## tetragonal MoTiBr6 (No. 84)
r2SCAN+U+rVV10 results
remark: the magnetic order is undecided
magnetic moment: 0.00 μB per atom

## orthorhombic Ti4CBi2 (No. 51)
r2SCAN+rVV10 results
magnetic moment: 0.00 μB per atom

## orthorhombic BeLiCl3 (No. 36)
DFT (PBE) results
magnetic moment: 0.00 μB per atom

## Cs2Ni3S4 (Fddd)
r2SCAN+rVV10 results
magnetic moment: 0.00 μB per atom

## tetragonal CuAg3F6 (No. 87)
HSE06 hybrid DFT results
magnetic moment: 0.00 μB per atom

## monoclinic Ca7N (No. 12)
r2SCAN+rVV10 results
magnetic moment: 0.05 μB per atom

## LaZnGe (P63/mmc)
DFT (PBE) results
magnetic moment: 0.00 μB per atom

## monoclinic ordered FeSe1.5S0.5 (No. 4)
r2SCAN+rVV10 results
magnetic moment: 0.00 μB per atom

## tetragonal Mn2LuSi2 (No. 139)
DFT (PBE) results
magnetic moment: 0.00 μB per atom

## rhombohedral CeB8 (No. 166)
DFT (PBE) results
magnetic moment: 0.00 μB per atom

## orthorhombic Pb2IrLu5 (No. 63)
r2SCAN meta-GGA results
magnetic moment: 0.00 μB per atom

## cubic InTlSr2 (No. 225)
r2SCAN meta-GGA results
magnetic moment: 0.01 μB per atom

## rhombohedral RaNaSF (No. 166)
r2SCAN meta-GGA results
magnetic moment: 0.00 μB per atom

## orthorhombic AuPdRbCl4 (No. 62)
r2SCAN meta-GGA results
magnetic moment: 0.00 μB per atom

## tetragonal AuRbCl2 (No. 140)
r2SCAN+rVV10 results
magnetic moment: 0.00 μB per atom

## orthorhombic Mn2ZnCaO4 (No. 65)
PBE+U results
magnetic moment: 0.00 μB per atom

## K3RuO5 (P63mc)
r2SCAN meta-GGA results
magnetic moment: 0.00 μB per atom

## orthorhombic Zn2HgF6 (No. 58)
r2SCAN meta-GGA results
magnetic moment: 0.00 μB per atom

## orthorhombic MnLi2H4 (No. 55)
r2SCAN meta-GGA results
magnetic moment: 0.00 μB per atom

## orthorhombic Fe2K4O3 (No. 40)
r2SCAN meta-GGA results
magnetic moment: 0.00 μB per atom

## monoclinic ordered Na1.5Li0.5GeO3 (No. 4)
r2SCAN meta-GGA results
magnetic moment: 0.00 μB per atom

## monoclinic Hg4O2BrF (No. 7)
r2SCAN+D4 results
magnetic moment: 0.00 μB per atom

## hexagonal AuLuSb (No. 194)
r2SCAN meta-GGA results
magnetic moment: 0.00 μB per atom

## tetragonal Co5Nb4Sb5 (No. 82)
r2SCAN meta-GGA results
magnetic moment: 0.00 μB per atom